DFT results

Compound; Symmetry; Case; Theory; Remark; Result
wurtzite gallium nitride; P6_3mc; As-P pair (As_N–P_N), C1-symmetric defect with net charge +2; HSE06 at r²SCAN's lattice; -; ⟨d(P–Ga)⟩ over 3 Ga neighbors of the defect P 2.259 Å
α-quartz germanium dioxide; -; Mo interstitial defect (Mo_i); DD-RSH-CAM; "a lower state may be missing; this method missed its lab check"; lowest charge state that is stable -2 e
Pca2₁ Hf0.5Zr0.5O2 with 9.38% Ti on the cation sites; -; 0 GPa, one Zr15Hf14Ti3O64 quasirandom supercell, spatially uniform +P to −P switching, tetragonal pathway; DFT (LDA); "the same calculation in r2SCAN+rVV10 missed its lab check; real films switch at far lower fields"; "intrinsic coercive field from the maximum slope of the switching path, forward 10.5 MV/cm; theoretical intrinsic coercivity from the steepest slope of the polarization-reversal path, backward 14.5 MV/cm"
P_Si at a Si dangling-bond site backed by three Si atoms near the Si(001)/HfO2 interface; -; 0.7 Å from the bottom HfO2/Si(001) interface (interface 2), on the Si side; DFT-r2SCAN; "one site in one model; shallow levels aren't counted"; thermodynamically stable charge state across the entire band gap of Si 0.00 e
Si–Cl scission by aqueous HF2⁻ in Si(OSiH3)3-Cl (cluster model for residual chlorine in SiO2); -; 1 M etchant, 3 more waters treated explicitly, associative channel; ωB97M-V/SMD//B3LYP-D4; "this method missed its lab check; the change with temperature is unreliable"; "overall free-energy barrier ΔG‡ (80 °C, largest climb from the reactants or any earlier minimum) 51.3 kJ/mol; lg(k/s⁻¹) per bond from Eyring theory at 80 °C and c(etchant) = 1 mol/L 5.3"
pair of neutral Sn and La atoms in vacuum; -; lowest-lying state found, measured from the free-atom dissociation limit; scalar-relativistic Hartree-Fock; not checked against measurements; "pair potential V(r) at r = 0.35 Å 10095.6 eV; pair potential V(r) at r = 0.4 Å 7053.2 eV; pair potential V(r) at r = 0.45 Å 5054.0 eV; pair potential V(r) at r = 0.5 Å 3714.9 eV; pair potential V(r) at r = 0.6 Å 2054.1 eV; pair potential V(r) at r = 0.7 Å 1229.2 eV"
formation of the TaF3Cl⁺/F⁻ ion pair in electron collisions with free TaF4Cl molecules; -; -; ωB97M-V//ωB97X-D3(BJ); not checked against measurements; thermodynamic threshold energy at 0 K 10.05 eV
tetragonal (P42/nmc) Hf0.5Zr0.5O2 with Ga on 12.5% of the cation sites and Ta on 12.5% of the cation sites; -; stress-free, one quasi-random Hf12Zr12Ga4Ta4O64 cell; r²SCAN+rVV10; "this method missed its lab check; the tetragonal cell is distorted, and is tetragonal only on average; the cell is held, and may deform if free; linear only in small fields"; "mean static dielectric constant at fixed strain 43.1; minimum principal value of the static relative permittivity tensor at fixed strain 18.0; intermediate principal value of the clamped static dielectric tensor 40.9; highest principal static k value at fixed strain 70.4"
a-In-Zn-O (cation ratio In:Zn = 1:2); -; "In atom (neighbours O at 2.08, 2.08, 2.10 and 2.36 Å; H at 1.96 and 2.10 Å; nearest metal Zn at 2.96 Å; 1.91 Å from the defect) at an O vacancy holding two H (charge +1; as two H on metals; the missing O was bonded to 1 In and 3 Zn; nearest metals Zn at 1.7 Å, In at 1.9 Å, Zn at 2.2 Å, Zn at 2.7 Å and In at 3.2 Å)"; HSE06 on r²SCAN geometries; "a learned potential made the glass; this form is never the stable one in HSE06"; "l = 0 component of the spin population in the atom's PAW augmentation sphere -0.010 electrons; on-site p spin magnetisation within the PAW radius -0.005 electrons; n_d↑ − n_d↓ in the atom's PAW sphere 0.018 electrons"
aluminum nitride (AlN); P6_3mc; periodically ordered alloy containing 1 Ga_Al per 4 Al lattice sites, wurtzite phase, neutral Al3GaN4 cell with P3m1 symmetry, Ga ordered in complete (0001) layers, under uniaxial tensile stress along [0001]; DFT-PBEsol; "not checked against measurements; earlier instabilities weren't tested"; "ideal tensile strength (first maximum of the true stress) 38.9 GPa; ε_eng at peak tensile stress 15 %; solute-induced relative change in the host's ideal strength in tension -5.2 %"
HCl adsorbed on β-Si3N4(0001) with 6.0 NH2 and 6.0 NH per nm²; -; coverage 0.67 per nm², reacted: split into Cl (unbound) and H (on N), 1 Cl-H bond opened; rev-vdW-DF2//r²SCAN+rVV10; "not checked against measurements; other products may be lower"; ΔE_ads, reactive, from the gas phase (exothermic < 0) -0.95 eV
gas-phase dissociation TiPhCl3⁺ → TiPhCl2⁺ (rearranged) + Cl; -; -; ωB97M-V//ωB97X-D3(BJ); not checked against measurements; energy of dissociation at 0 K 2.56 eV
amorphous SiO2 with 4.1 OH per nm²; -; "trimethylaluminium adsorbed on a full inhibitor layer of (dimethylamino)trimethylsilane (bound by SiMe3(NMe2) + H* → SiC3H9* + C2H7N; 2.8 per nm²), 1.45 nm² cell, gas at 10 Pa"; transition-state theory on rev-vdW-DF2//r²SCAN+rVV10; "not checked against measurements; one patch of a glass that a learned potential made; the slab has a lower form; with estimated vibrations"; log10 of the equilibrium site occupancy (fraction of sites) by the intact molecule at 250 °C, neglecting reactions -8.1
pristine W(110); -; "surface W atom (bonded to 10 W, and to N of the adsorbate; 0.1 Å above the adsorbate-free surface's top heavy atom; one of 2 alike) beside intact adsorbed 1,2,4-triazole, θ = 0.88 nm⁻²"; PBEsol ΔSCF on r²SCAN+rVV10 geometries; its lab check passed, but had no case like this; "W 4f7/2 core-level binding energy relative to E_F (calibrated against one experimental peak) 31.33 eV; ΔBE(W 4f7/2) vs. the substrate peak -0.06 eV"
HfO2/SiO2 on Si(110); -; "Si atom (bonded to 1 H at 1.50 Å and 3 Si at 2.37 to 2.38 Å; 5.0 Å from the defect's centre; 0.6 Å into the Si from the Si/SiO2 interface at the channel's lower face) at interstitial H (charge +1; 1.5 Å into the amorphous SiO2 from the SiO2/HfO2 interface nearest the channel's lower face) in a stack"; PBEsol ΔSCF on HSE06 geometries; "atoms' shifts narrowly missed their lab check; one small model of the interface; the frozen core made Si's shifts 12% too large in test molecules"; "ΔBE (Si 2p, same atom, with defect minus without) 0.15 eV; contribution of initial-state effects to the silicon 2p XPS shift compared with the same atom without the defect 0.16 eV; Si 2p chemical shift due to final-state effects, relative to the same atom in the defect-free system -0.01 eV"
non-crystalline TiO2 with 4.1 surface OH groups per square nanometer; -; reaction O-H* + Mo(NtBu)2(NMe2)2 → O-Mo(NtBu)(NHtBu)(NMe2)2* (Mo(NtBu)2(NMe2)2 = bis(tert-butylimido)bis(dimethylamido)molybdenum), 1.46 nm² periodic slab, gas held at 10 Pa; transition-state theory on rev-vdW-DF2//r²SCAN+rVV10; "this method missed its lab check on sticking probabilities; one patch of a glass that a learned potential made; the product can fall back, so it assumes a further step that takes 1 s"; "log10 of the site-normalised net rate (s⁻¹) at 150 °C, parallel reactions not considered 2.2; log10 of the site-normalised net rate (s⁻¹) at 250 °C, parallel reactions not considered -1.9; log10 of the site-normalised net rate (s⁻¹) at 350 °C, parallel reactions not considered -4.7; log10 of the site-normalised net rate (s⁻¹) at 450 °C, parallel reactions not considered -6.7"
cobalt disilicide (CoSi2); Fm-3m; free-standing (111) slab, 1.12 nm thick,, 11 atomic planes thick, silicon outermost on each side, initially 1.53 Å from the silicon plane beneath, conduction along [1-21] at 300 K; RPBE on rescaled r²SCAN geometries; not checked against measurements; "ballistic conductance normalised to width 10.2 G₀/nm; ballistic conductance per unit area 0.695 ×10¹⁵ S/m²; Sharvin conductance per unit area relative to the bulk value 0.871; ratio of electrical conductivity to that of the bulk for a common constant relaxation time 0.589"
the reaction Nb(CH3O)* → Nb* + CH3O* on Si-terminated NbSi2(10-12); -; -; optB88-vdW//rev-vdW-DF2; "the same calculation in rev-vdW-DF2 missed its lab check; the surface itself rearranges; a much lower path may exist; an earlier saddle may be higher"; activation energy (E_a) relative to the adsorbed reactant state 1.19 eV
addition MoOF4(g) + CH3OH(g) → Mo(CH3O)(OH)F4(g); -; -; PBE0-D3(BJ)//ωB97X-D3(BJ) (ωB97X-V for some structures); not checked against measurements; ΔH‡(298 K) relative to separated reactants on the singlet surface 72.6 kJ/mol
bare Co(0001) surface; -; "reaction MoCl5 → MoCl4* + Cl* at a full inhibitor layer of acetylacetone (enol) (bound by Hacac → C5H7O2* + ½ H2; 2.7 per nm²), lateral cell area: 1.47 nm²"; r²SCAN+rVV10; "not checked against measurements; a product has no bond to the surface, and might desorb"; reaction energy before product desorption, relative to the separated reactants -1.81 eV
wurtzite Zn0.67Mg0.33O with Ge on 2.08% of the cation sites and compensating vacancies on 2.08% of the cation sites; -; stress-free, one quasi-random Zn30Mg16GeO48 cell, uniform polarization reversal through the layered hexagonal structure; r²SCAN+rVV10; "this method missed its lab check; real films switch at far lower fields"; "intrinsic coercive field from the maximum slope of the switching path, forward 10.2 MV/cm; theoretical intrinsic coercivity from the steepest slope of the polarization-reversal path, backward 7.6 MV/cm"
bare Cu(111) surface; -; methanethiol adsorbed, lateral cell area: 0.88 nm²; rev-vdW-DF2//r²SCAN+rVV10; this method missed its lab check on desorption; molecular adsorption energy (negative if bound) -0.69 eV
Pca2₁ HfO2 with 3.12% Sr on cation sites, compensated by vacancies on 1.56% of O sites; -; film orientation (111), biaxial strain -1%, alloy model: one Hf31SrO63 SQS, domain state: single, tensor axes: 1 = long axis, 3 = P direction from the fluorite reference; r²SCAN+rVV10; not checked against measurements; effective piezoelectric coefficient d33,f of a clamped film along the film normal -2.75 pm/V
a single Rh adatom on Rh(111) with Ge in a quarter of its top layer; -; -; r²SCAN+rVV10; "this method missed its lab check on metal adatoms; the slab's magnetism may be an artefact; the added element's arrangement is assumed"; E_b of the adatom relative to the free atom (negative = bound) -4.373 eV